DFT results

When TlAgTcCl6 [P-31c] is calculated with r2SCAN+rVV10, the nearest-neighbour Tc–Cl distance is 2.36 Å, the nearest-neighbour Ag–Cl distance is 2.73 Å and the nearest-neighbour Tl–Cl distance is 3.10 Å.